When the aqueous cleavage of the Si-O bond of Si(OSiH3)2(OH)-OSiH3 (a cluster model of SiO2) by water (helped by F⁻) (3 further explicit waters, etchant at 1 mol/L, associative path) is calculated with LC-ωPBE-D3(BJ)/SMD//B3LYP-D4 (remark: this method missed its lab check), the activation free energy at 25 °C (largest rise from the reactants or any earlier minimum) is 72.8 kJ/mol and the log10 of the Eyring rate constant per bond (s⁻¹) at 25 °C and 1 M etchant is 0.0.
When the aqueous cleavage of the Si-O bond of Si(CH2NH2)(OH)2-OSiH3 (a cluster model of a low-k film or a silane's monolayer) by OH⁻ (microsolvated by 3 extra waters, 1 mol/L etchant, associative route) is calculated with ωB97M-V/SMD//B3LYP-D4 (remark: this method missed its lab check), the activation free energy at 25 °C (largest rise from the reactants or any earlier minimum) is 60.1 kJ/mol, the log10 of the Eyring rate constant per bond (s⁻¹) at 25 °C and 1 M etchant is 2.3 and the common logarithm of the per-bond second-order rate constant k_2 in L mol⁻¹ s⁻¹ (Eyring theory, 25 °C, infinite dilution) is 8.8.
We ran r2SCAN-D4/SMD//B3LYP-D4 on the aqueous cleavage of the Si-C bond of SiF3-CH3 (a cluster model of a low-k organosilicate) by acid hydrolysis with H3O⁺ (1 further explicit water, etchant at 1 mol/L, an alternative to the lowest path found, direct path with no adduct) (remark: this method missed its lab check; a structure keeps a stray imaginary mode; with so few waters the separated reactants lie too high, so the etchant seems too reactive) and found that its activation free energy at 25 °C (largest rise from the reactants or any earlier minimum) is 192.4 kJ/mol.
When the reaction of HF with the hafnium silicate model compound Hf(OH)3-OSi(OH)3 to break the Hf–O bond under aqueous conditions (3 additional explicit waters, etchant concentration 1 mol L⁻¹, via initial coordination of the entering ligand to the metal, not the lowest route located) is calculated with ωB97M-V/C-PCM//B3LYP-D4 (remark: this method missed its lab check; the metal has fewer neighbors than in many solids, so may react far more easily than its film; the metal may hold too few waters; ωB97M-V's barriers on metals are below measured ones; forms with a further bridge, which can be much lower, were left out), the activation free energy at 25 °C (largest rise from the reactants or any earlier minimum) is 74.7 kJ/mol.
We ran ωB97M-V/SMD//B3LYP-D4 on Ge-H oxidation of Ge(OH)3-H by H2O2(aq) (extra explicit H2O: 3, etchant: 1 mol/L, reaction type: multistep oxidation) (remark: this method missed its lab check; probably too high, as this functional overestimates saddles with a long O-O bond; ωB97M-V's barriers for Ge and SiGe are far above those from measured etch rates) and found that its activation free energy at 25 °C (largest rise from the reactants or any earlier minimum) is 139.9 kJ/mol, its log10 of the Eyring rate constant per bond (s⁻¹) at 25 °C and 1 M etchant is -11.7 and its common logarithm of the per-bond second-order rate constant k_2 in L mol⁻¹ s⁻¹ (Eyring theory, 25 °C, infinite dilution) is -11.7.
When the aqueous oxidation of the Si-B bond of Si(OH)3-BH3⁻ (a cluster model of boron-doped silicon) by peracetic acid (3 further explicit waters, etchant at 1 mol/L, one-step oxidation) is calculated with ωB97M-V/C-PCM//B3LYP-D4 (remark: this method missed its lab check), the activation free energy at 25 °C (largest rise from the reactants or any earlier minimum) is 104.3 kJ/mol and the log10 of the Eyring rate constant per bond (s⁻¹) at 25 °C and 1 M etchant is -5.5.
When the In-N bond-breaking step in wet etching of InN (modeled by the InCl2(H2O)-NH2 cluster) by liquid water (hydrolysis in pure water, 3 additional explicit water molecules) is calculated with ωB97M-V/C-PCM//B3LYP-D4 (remark: this method missed its lab check; the metal has fewer neighbors than in many solids, so may react far more easily than its film; the metal may hold too few waters; ωB97M-V's barriers on metals are below measured ones), the activation free energy at 25 °C (largest rise from the reactants or any earlier minimum) is 56.5 kJ/mol and the common logarithm of the transition-state theory (TST) rate per bond per second in pure water at 25 °C is 2.9.
When Si-C bond breaking by acid hydrolysis (H3O⁺, aqueous) in the Si(OSiH3)3-CH3 cluster model of a low-dielectric-constant organosilicate (with 3 extra water molecules treated explicitly, 1 mol L⁻¹ etchant, direct pathway involving no adduct) is calculated with DLPNO-CCSD(T)/CBS//B3LYP-D4 plus ωB97M-V/SMD solvation (remark: this method missed its lab check; probably too high, as the hydronium must stay beside the bond), the activation free energy at 25 °C (largest rise from the reactants or any earlier minimum) is 210.0 kJ/mol and the log10 of the Eyring rate constant per bond (s⁻¹) at 25 °C and 1 M etchant is -24.0.
When the wet-etch step in which aqueous HF2⁻ breaks the Si-Ge bond of the SiGe cluster model SiH2(GeH3)-GeH3 (microsolvated by 3 extra waters, 1 mol/L etchant, associative route) is calculated with ωB97M-V/C-PCM//B3LYP-D4 (remark: this method missed its lab check; rough, as its top isn't a saddle; ωB97M-V's barriers for Ge and SiGe are far above those from measured etch rates), the activation free energy at 25 °C (largest rise from the reactants or any earlier minimum) is 79.9 kJ/mol and the log10 of the Eyring rate constant per bond (s⁻¹) at 25 °C and 1 M etchant is -1.2.
We ran PBE0-D3(BJ)/SMD//B3LYP-D4 on the aqueous oxidation of the Si-H bond of Si(SiH3)(NH2)(OH)-H (a cluster model of silicon with nitrogen) by peracetic acid (extra explicit H2O: 3, etchant: 1 mol/L, reaction type: multistep oxidation) (remark: this method missed its lab check; probably overstates the barrier, as another protonated group would leave first) and found that its activation free energy at 25 °C (largest rise from the reactants or any earlier minimum) is 35.5 kJ/mol and its log10 of the Eyring rate constant per bond (s⁻¹) at 25 °C and 1 M etchant is 6.6.
We ran PBE0-D3(BJ)/SMD//B3LYP-D4 on the aqueous cleavage of the Si-C bond of Si(OH)2F-CH3 (a cluster model of a low-k organosilicate) by OH⁻ (3 further explicit waters, etchant at 1 mol/L, associative path) (remark: this method missed its lab check) and found that its activation free energy at 25 °C (largest rise from the reactants or any earlier minimum) is 138.6 kJ/mol and its log10 of the Eyring rate constant per bond (s⁻¹) at 25 °C and 1 M etchant is -11.5.
We ran ωB97M-V/SMD//B3LYP-D4 on the splitting of Si(OSiH3)3-SiH3 (a cluster standing in for silicon buried under its native oxide film) at its Si-Si bond by HF2⁻ dissolved in water (microsolvated by 3 extra waters, 1 mol/L etchant, associative route) (remark: this method missed its lab check; B3LYP-D4 and ωB97M-V disagree, so the saddle may be misplaced) and found that its activation free energy at 25 °C (largest rise from the reactants or any earlier minimum) is 75.9 kJ/mol, its log10 of the Eyring rate constant per bond (s⁻¹) at 25 °C and 1 M etchant is -0.5 and its common logarithm of the per-bond second-order rate constant k_2 in L mol⁻¹ s⁻¹ (Eyring theory, 25 °C, infinite dilution) is -0.5.
We ran r2SCAN-D4/SMD//B3LYP-D4 on the aqueous cleavage of the Si-O bond of C6H18O3Si3 (SMILES C[Si]1(C)O[Si](C)(C)[O:2][Si:1](C)(C)O1, between its mapped atoms) by acid hydrolysis with H3O⁺ (3 additional explicit water molecules, 1 M etchant, associative pathway, not the lowest path found) (remark: this method missed its lab check; probably too high, as the hydronium must stay beside the bond) and found that its activation free energy at 25 °C (largest rise from the reactants or any earlier minimum) is 99.1 kJ/mol.
We ran ωB97M-V/C-PCM//B3LYP-D4 on F⁻-mediated Si–Si scission of SiH(GeH3)(SiH3)-SiH3 (a cluster representing SiGe) in aqueous medium (3 additional explicit water molecules, 1 M etchant, associative pathway, not the lowest path found) (remark: this method missed its lab check) and found that its activation free energy at 25 °C (largest rise from the reactants or any earlier minimum) is 127.5 kJ/mol.
When the wet-etch step in which HF in water breaks the Ge-Sn bond of the GeSn cluster model GeF3-SnH3 (microsolvated by 3 additional waters, etchant at 1 mol L⁻¹, second alternative to the lowest-energy path found, associative mechanism) is calculated with ωB97M-V/SMD//B3LYP-D4 (remark: this method missed its lab check), the activation free energy at 25 °C (largest rise from the reactants or any earlier minimum) is 192.3 kJ/mol.
We ran r2SCAN-D4/SMD//B3LYP-D4 on the aqueous cleavage of the Si-H bond of Si(SiH3)(PH2)(OH)-H (a cluster model of silicon with phosphorus) by HF2⁻ (microsolvated by 3 extra waters, 1 mol/L etchant, associative route) (remark: this method missed its lab check) and found that its activation free energy at 25 °C (largest rise from the reactants or any earlier minimum) is 49.7 kJ/mol and its log10 of the Eyring rate constant per bond (s⁻¹) at 25 °C and 1 M etchant is 4.1.
We ran ωB97M-V/C-PCM//B3LYP-D4 on the H2O2-induced oxidation in water of the Si–Ge linkage in a SiH2(GeH3)–GeH3 cluster representing SiGe (extra explicit H2O: 3, etchant: 1 mol/L, reaction type: multistep oxidation) (remark: this method missed its lab check; ωB97M-V's barriers for Ge and SiGe are far above those from measured etch rates) and found that its activation free energy at 25 °C (largest rise from the reactants or any earlier minimum) is 137.3 kJ/mol and its log10 of the Eyring rate constant per bond (s⁻¹) at 25 °C and 1 M etchant is -11.3.
We ran ωB97M-V/C-PCM//B3LYP-D4 on the aqueous cleavage of the Si-N bond of Si(NHSiH3)3-NH2 (a cluster model of silicon nitride) by HCl (3 further explicit waters, etchant at 1 mol/L, its parts already together, associative path) (remark: this method missed its lab check; ωB97M-V's Si-N barriers are far below those from measured etch rates) and found that its activation free energy at 25 °C (largest rise from the reactants or any earlier minimum) is 64.8 kJ/mol and its log₁₀(k_TST/s⁻¹) per bond (25 °C, [preassociated etchant] = 1 M) is 1.4.
When the aqueous cleavage of the Si-C bond of Si(OH)3-CH=CH2 (a cluster model of a low-k film, as made or after a plasma) by HF (3 further explicit waters, etchant at 1 mol/L, associative path) is calculated with ωB97M-V/SMD//B3LYP-D4 (remark: this method missed its lab check), the activation free energy at 25 °C (largest rise from the reactants or any earlier minimum) is 135.8 kJ/mol, the log10 of the Eyring rate constant per bond (s⁻¹) at 25 °C and 1 M etchant is -11.0 and the common logarithm of the per-bond second-order rate constant k_2 in L mol⁻¹ s⁻¹ (Eyring theory, 25 °C, infinite dilution) is -11.0.
We ran ωB97M-V/SMD//B3LYP-D4 on the aqueous cleavage of the Si-O bond of Si(C3H7)(OH)2-OSiH3 (a cluster model of a low-k film or a silane's monolayer) by water (extra explicit H2O: 3, medium: pure water, path: associative, not the lowest found) (remark: this method missed its lab check) and found that its activation free energy at 25 °C (largest rise from the reactants or any earlier minimum) is 116.1 kJ/mol.
We ran PBE0-D3(BJ)/SMD//B3LYP-D4 on scission of the Si–N bond in a corner Si(OH)-NH moiety of the Si4(NH)6 cage, a molecular model of silicon nitride with H substituents at the remaining corners, by aqueous OH⁻ (microsolvated by 3 extra waters, 1 mol/L etchant, associative route) (remark: this method missed its lab check; ωB97M-V's Si-N barriers are far below those from measured etch rates) and found that its activation free energy at 25 °C (largest rise from the reactants or any earlier minimum) is 63.5 kJ/mol and its log10 of the Eyring rate constant per bond (s⁻¹) at 25 °C and 1 M etchant is 1.7.
When the aqueous oxidation of the Ga-Sb bond of GaCl2(H2O)-SbH2 (a cluster model of GaSb) by Br2 (3 further explicit waters, etchant at 1 mol/L, multistep oxidation) is calculated with ωB97M-V/SMD//B3LYP-D4 (remark: this method missed its lab check; rough, as its top isn't a saddle; B3LYP-D4 and ωB97M-V disagree, so the saddle may be misplaced; the metal has fewer neighbors than in many solids, so may react far more easily than its film; the metal may hold too few waters; ωB97M-V's barriers on metals are below measured ones), the activation free energy at 25 °C (largest rise from the reactants or any earlier minimum) is 25.3 kJ/mol and the log10 of the Eyring rate constant per bond (s⁻¹) at 25 °C and 1 M etchant is 8.4.
We ran DLPNO-CCSD(T)/CBS//B3LYP-D4 plus ωB97M-V/SMD solvation on the aqueous oxidation of the Si-P bond of SiH2(OH)-PH2 (a cluster model of phosphorus-doped silicon) by H2O2 (3 further explicit waters, etchant at 1 mol/L, multistep oxidation) (remark: this method missed its lab check; leaves out a competing branch in which the oxidant splits) and found that its activation free energy at 25 °C (largest rise from the reactants or any earlier minimum) is 96.5 kJ/mol and its log10 of the Eyring rate constant per bond (s⁻¹) at 25 °C and 1 M etchant is -4.1.
When the aqueous oxidation of the Si-Si bond of SiF3-Si(SiH3)3 (a cluster model of silicon) by H2O2 (3 further explicit waters, etchant at 1 mol/L, multistep oxidation) is calculated with ωB97M-V/SMD//B3LYP-D4 (remark: this method missed its lab check), the activation free energy at 25 °C (largest rise from the reactants or any earlier minimum) is 55.9 kJ/mol, the log10 of the Eyring rate constant per bond (s⁻¹) at 25 °C and 1 M etchant is 3.0 and the common logarithm of the per-bond second-order rate constant k_2 in L mol⁻¹ s⁻¹ (Eyring theory, 25 °C, infinite dilution) is 3.0.